Task: estimate the HSE06+D3(BJ) result for Pt3SO5 [R3].
Answer: calculated energy band gap 2.72 eV

Task: estimate the HSE06+D3(BJ) result for ordered Ta0.75Nb0.25Te2 [R-3m].
Answer: calculated energy band gap 0.00 eV

Task: estimate the DFT-PBEsol result for Rb3TeF [Pm-3m] (+2% biaxial strain in the (001) plane).
Answer: calculated energy band gap 1.99 eV

Q: What does DFT-HSE06 give for strontium hexafluorotitanate [R-3m] (biaxially strained by -2.25% in the (0001) plane)?
A: The calculated energy band gap is 6.51 eV.

Q: What does DFT-HSE06 give for Ba3RhO6 [C2/m] (remark: not the ground state)?
A: The calculated energy band gap is 0.96 eV.

Task: estimate the DFT-HSE06 result for LuSc3N4 [P4/mmm] (remark: doubtful).
Answer: calculated energy band gap 0.75 eV

Q: What does DFT-PBEsol give for Ba2RuZnN [P4/mmm]?
A: The calculated energy band gap is 0.00 eV.

Task: estimate the optB88-vdW result for Sr4N2HI [R-3m].
Answer: calculated energy band gap 2.04 eV

Task: estimate the WC result for Zr2InAl [I-4m2].
Answer: calculated energy band gap 0.00 eV

Q: What does DD-r2SCANH give for Li3PTe4 [P-43m]?
A: The calculated energy band gap is 2.68 eV.

Q: What does DFT-HSE06 give for HfMo3Se2Te6 [P3m1]?
A: The calculated energy band gap is 0.00 eV.

Task: estimate the DFT-HSE06 result for TiCuAl5 [P4/mmm].
Answer: calculated energy band gap 0.00 eV

Task: estimate the DFT-HSE06 result for gold(III) phosphate [I-4].
Answer: calculated energy band gap 3.31 eV

Task: estimate the HSE03+SOC result for HfSe2Br2 [C2/m].
Answer: calculated energy band gap 1.88 eV

Task: estimate the DFT-HSE06 result for HfCu2 [I4/mmm].
Answer: calculated energy band gap 0.00 eV

Q: What does DFT-HSE06 give for MgZrIrIn [F-43m] (-3% [110] uniaxial strain)?
A: The calculated energy band gap is 1.00 eV.